Calculated properties

Q: What does DFT-PBEsol give for Co3NiCu4 (C2) (-1% biaxial strain in the (100) plane)?
A: The first-shell Ni bond distance (max.) is 2.506 Å and the strain component in the direction normal to (100) is 0.658 %.

Q: What does DFT (LDA) give for intermetallic Fe₃CoNi₈ (P2/m, #10) (+3% biaxial strain in the (010) plane)?
A: The first-shell Ni bond distance (max.) is 2.528 Å and the strain component in the direction normal to (010) is -3.573 %.

Q: What does DFT-PBEsol give for intermetallic PdNi₆In₅ (Imm2, #44) (-1% biaxial strain in the (001) plane)?
A: The first-shell Ni bond distance (max.) is 2.666 Å and the strain component in the direction normal to (001) is 0.885 %.

Task: estimate the DFT-PBEsol result for MnFePd3Ni3 (Amm2) (+3% biaxial strain in the (001) plane).
Answer: first-shell Ni bond distance (max.) 2.715 Å and strain component in the direction normal to (001) -3.605 %

Q: What does DFT-PBE give for Ni3Cu3Sn2 (Pmm2)?
A: The first-shell Ni bond distance (max.) is 2.818 Å.

Task: estimate the DFT-PBE result for intermetallic FePtPdNi (Pmm2, #25).
Answer: first-shell Ni bond distance (max.) 2.706 Å

Task: estimate the DFT-PBEsol result for cobalt nickel carbide (Co₃NiC₂) (Pm, #6) (-2.4% biaxial strain in the (001) plane).
Answer: first-shell Ni bond distance (max.) 1.913 Å and strain component in the direction normal to (001) 3.019 %

Q: What does DFT-PBEsol give for intermetallic Fe₂CoPdNi₄ (Pmmm, #47) (-2.25% uniaxial strain along [010])?
A: The first-shell Ni bond distance (max.) is 2.552 Å and the mean strain normal to the load axis is 0.818 %.

Q: What does DFT-PBEsol give for manganese nickel fluoride (MnNiF₄) (Cmmm, #65) (-0.8% uniaxial strain along [100])?
A: The first-shell Ni bond distance (max.) is 2.033 Å and the mean strain normal to the load axis is 0.160 %.

Q: What does DFT-PBE give for intermetallic NiPt (P2, #3) (+1.6% uniaxial strain along [001])?
A: The first-shell Ni bond distance (max.) is 2.754 Å and the mean strain normal to the load axis is -0.474 %.

Q: What does DFT-PBEsol give for intermetallic Ni₂AuSn (Cmcm, #63) (-2.4% biaxial strain in the (001) plane)?
A: The first-shell Ni bond distance (max.) is 2.853 Å and the strain component in the direction normal to (001) is 2.547 %.

Q: What does DFT-PBEsol give for NiCdGa4Bi4 (C222) (at 3 GPa)?
A: The first-shell Ni bond distance (max.) is 2.746 Å and the dilatation ΔV/V is -4.849 %.

Task: estimate the DFT-PBE result for intermetallic PtNi₃ (C2/m, #12) (-0.5% uniaxial strain along [001]).
Answer: first-shell Ni bond distance (max.) 2.649 Å and mean strain normal to the load axis 0.154 %

Q: What does DFT-PBEsol give for PtNiSi2 (Pmn21) (+2% uniaxial strain along [100])?
A: The first-shell Ni bond distance (max.) is 2.803 Å and the mean strain normal to the load axis is -0.784 %.

Task: estimate the DFT-PBE result for intermetallic Fe₃Co₂Ni (Cmmm, #65).
Answer: first-shell Ni bond distance (max.) 3.022 Å

Q: What does DFT-PBE give for zirconium nickel germanide (ZrNiGe₂) (Pmn2₁, #31) (+1% biaxial strain in the (001) plane)?
A: The first-shell Ni bond distance (max.) is 2.502 Å and the strain component in the direction normal to (001) is -0.797 %.

Q: What does DFT-PBE give for ordered NiGe₀.₂₅Si₀.₇₅ (Pm, #6) (+3% biaxial strain in the (001) plane)?
A: The first-shell Ni bond distance (max.) is 2.911 Å and the strain component in the direction normal to (001) is -2.943 %.

Task: estimate the DFT-PBEsol result for Ni3AgAl4 (Cmmm) (-0.75% biaxial strain in the (001) plane).
Answer: first-shell Ni bond distance (max.) 3.073 Å and strain component in the direction normal to (001) 0.936 %

Task: estimate the DFT-PBEsol result for CoNiGeSi (Pmc2₁, #26) (+1.5% uniaxial strain along [010]).
Answer: first-shell Ni bond distance (max.) 2.774 Å and mean strain normal to the load axis -0.545 %

Task: estimate the DFT-PBEsol result for intermetallic FeCoNi (Amm2, #38) (+3% biaxial strain in the (001) plane).
Answer: first-shell Ni bond distance (max.) 2.543 Å and strain component in the direction normal to (001) -2.522 %

Q: What does DFT-PBE give for HfNiSi2 (Pmn21) (+0.75% uniaxial strain along [100])?
A: The first-shell Ni bond distance (max.) is 2.594 Å and the mean strain normal to the load axis is -0.275 %.

Task: estimate the DFT-PBE result for intermetallic Au₂Ni₃Sn₂ (C2/m, #12) (-1.5% uniaxial strain along [001]).
Answer: first-shell Ni bond distance (max.) 2.683 Å and mean strain normal to the load axis 0.678 %

Task: estimate the DFT-PBEsol result for FeCoNi2 (Pmm2) (-2.4% biaxial strain in the (100) plane).
Answer: first-shell Ni bond distance (max.) 2.484 Å and strain component in the direction normal to (100) 2.783 %

Task: estimate the DFT-PBEsol result for ordered NiGe₀.₅Si₀.₅ (Pmn2₁, #31).
Answer: first-shell Ni bond distance (max.) 2.826 Å

Task: estimate the DFT-PBE result for ordered Ni₂In₁.₅Al₁.₅ (P2/m, #10) (-2.4% uniaxial strain along [100]).
Answer: first-shell Ni bond distance (max.) 2.810 Å and mean strain normal to the load axis 0.689 %

Task: estimate the DFT-PBEsol result for Pt3Ni5Ge3Si5 (Pm) (+1.5% biaxial strain in the (001) plane).
Answer: first-shell Ni bond distance (max.) 2.956 Å and strain component in the direction normal to (001) -1.663 %

Task: estimate the DFT-PBE result for intermetallic MnFe₃Co₂Ni₂ (Fmmm, #69) (+2% biaxial strain in the (001) plane).
Answer: first-shell Ni bond distance (max.) 3.144 Å and strain component in the direction normal to (001) -1.887 %

Task: estimate the DFT-PBEsol result for intermetallic PtNi₄Zn₅ (C2/m, #12) (+1.5% uniaxial strain along [100]).
Answer: first-shell Ni bond distance (max.) 2.720 Å and mean strain normal to the load axis -0.564 %

Task: estimate the DFT-PBEsol result for intermetallic Mn₂PtNi₅ (Cmmm, #65) (-1% uniaxial strain along [100]).
Answer: first-shell Ni bond distance (max.) 2.606 Å and mean strain normal to the load axis 0.385 %

Task: estimate the DFT-PBEsol result for intermetallic AgCu₄NiSn₂ (Amm2, #38) (+0.5% biaxial strain in the (100) plane).
Answer: first-shell Ni bond distance (max.) 2.888 Å and strain component in the direction normal to (100) -0.518 %

Q: What does DFT-PBEsol give for W4FeNiB4 (C2/m) (+1.5% biaxial strain in the (100) plane)?
A: The first-shell Ni bond distance (max.) is 2.099 Å and the strain component in the direction normal to (100) is -1.022 %.

Q: What does DFT-PBEsol give for iron cobalt nickel boride (Fe₂CoNiB₂) (Pma2, #28)?
A: The first-shell Ni bond distance (max.) is 2.672 Å.